Computed values

With GLLB-SC, we obtain for cubic SrF2 (Fm-3m) a me* of 0.57 m0.
With mBJ, we obtain for β-SrCN2 (+0.8% biaxial strain in the (0001) plane) (remark: doubtful) a me* of 0.75 m0.
With DFT-PBE, we obtain for cubic BAs (F-43m) (-2.4% biaxial strain in the (111) plane) a me* of 0.31 m0.
With PW91, we obtain for rhombohedral MgGeN2 (R-3m) (+3% biaxial strain in the (0001) plane) a me* of 0.40 m0.
Calculations on tetragonal In3P2As (I-4m2) with DFT-PBEsol (remark: doubtful: the gap is so narrow that the bands may be inverted) yield a me* of 0.02 m0.
With DFT (LDA), we obtain for rock salt SrS (Fm-3m) a me* of 0.39 m0.
With DFT-PBEsol, we obtain for SrMg2N2 (P-3m1) a me* of 0.20 m0.
With DFT-PBEsol, we obtain for rock salt BaTe (Fm-3m) (+1.5% uniaxial strain along [110], other dimensions held) (remark: doubtful) a me* of 0.35 m0.
Calculations on tetragonal Al3SbAs2 (I-4m2) with r2SCAN+D3(BJ) (remark: doubtful) yield a me* of 0.35 m0.
Experimentally, unstrained SiC (3C, F-43m) has an electron mass of 0.32 m_e (conductivity). With MS2, we obtain for 3C-SiC (F-43m) (+2.4% uniaxial strain along [110]) (remark: doubtful: the result may have an error that comes from the set-up or the analysis) a me* of 0.30 m0.
As measured, unstrained GaP (zincblende, F-43m) has an electron mass of 0.34 m_e. With AM05, we obtain for zinc blende GaP (F-43m) (-1.6% biaxial strain in the (001) plane) a me* of 0.30 m0.
Calculations on tetragonal gallium aluminum antimonide (GaAlSb2) (P-4m2) (-1.2% biaxial strain in the (001) plane) with DFT-PBEsol yield a me* of 0.11 m0.
Calculations on trigonal GaBNP (P3m1) (+1.5% biaxial strain in the (0001) plane) with DFT-PBEsol yield a me* of 0.23 m0.
Calculations on wurtzite AlN (+2% uniaxial strain along [11-20]) with DFT-PBEsol yield a me* of 0.29 m0.
Calculations on layered LiCoO2 (R-3m) (at 10 GPa) with DFT-PBE yield a me* of 1.60 m0.
Experiment gives unstrained BP (zincblende, F-43m) an electron mass of 0.67 m_e (300 K). Calculations on c-BP (+2.4% uniaxial strain along [001]) with GFN1-xTB (tight binding) yield a me* of 0.53 m0.
Measurements on SnO2 (P42/mnm) find an electron mass of 0.24 m_e (rutile). With DFT-r2SCAN, we obtain for rutile SnO2 a me* of 0.21 m0.
With DFT (LDA), we obtain for tetragonal scandium aluminum arsenide (ScAlAs2) (P-4m2) a me* of 0.46 m0.
Calculations on GaAl2P2As (P3m1) (+1% biaxial strain in the (0001) plane) with GLLB-SC yield a me* of 0.35 m0.
Calculations on tetragonal beryllium zinc sulfide (BeZnS2) (P-4m2) (+0.5% uniaxial strain along [100]) with DFT-r2SCAN yield a me* of 0.41 m0.
When unstrained C (diamond, Fd-3m) is measured, the electron mass is 0.386 m_e (single crystal, conductivity, time-resolved cyclotron resonance). Calculations on diamond (C) (-0.8% biaxial strain in the (001) plane) with SCC-DFTB (tight binding) yield a me* of 0.37 m0.
With DFT (LDA), we obtain for cubic BaF2 (Fm-3m) (+3% uniaxial strain along [110]) a me* of 0.48 m0.
In experiments on ZnO (wurtzite, P63mc) at ambient pressure, the electron mass is 0.24 m_e. With DFT-PBE, we obtain for zincite (ZnO) (at 2.5 GPa) a me* of 0.16 m0.
When KTaO3 (perovskite, Pm-3m) at ambient pressure is measured, the electron mass is 0.8 m_e (density-of-states, Seebeck coefficient). With DFT (LDA), we obtain for cubic potassium tantalum oxide (KTaO3) (Pm-3m) (at 10 GPa) a me* of 0.36 m0.